TM predicts that GaIn3O (space group #221) has a volume of 20.6 Å³ per atom.
rVV10 gives Ga4Fe3Mn2 (space group #164) (pressure: 12 GPa) a density of states within about 0.2 eV of the Fermi level of 0.909 states/eV per atom, a spin polarisation near the Fermi level of -48.16 % and a largest spin moment on one atom of 2.357 μB.
PBEsol predicts that Ru7Co (space group #225) has a density of states within about 0.2 eV of the Fermi level of 1.019 states/eV per atom, a shear modulus (Hill average) of 207.8 GPa, a Young's modulus (Hill average) of 516.1 GPa, an elastic constant C11 of 533.9 GPa, an elastic constant C12 of 233.1 GPa and an elastic constant C44 of 258.0 GPa.
HSE06 gives θ-TaN (space group #187) ((10-10) biaxial strain, ε = -1.2%) a density of states within about 0.2 eV of the Fermi level of 0.021 states/eV per atom, an energy relative to the unstrained cell of 8.570 meV/atom and a mean in-plane stress, positive in tension of -10.92 GPa.
r²SCAN+D3(BJ) predicts that C8H8N18O8 (space group #2) ((001) biaxial strain, ε = -1%) has a hole mass (harmonic mean over directions) of 4.997 m_e, an energy relative to the unstrained cell of 0.261 meV/atom and a mean in-plane stress, positive in tension of -0.382 GPa.
HSE06 gives NbTa2B4 (space group #71) a calculated band gap of 0.00 eV.
TPSSh gives TiSn2Ge3Se12 (space group #1) a calculated smallest direct gap of 1.679 eV.
AM05 gives V2La3N6 (space group #139) a density of states within about 0.4 eV of the Fermi level of 0.237 states/eV per atom.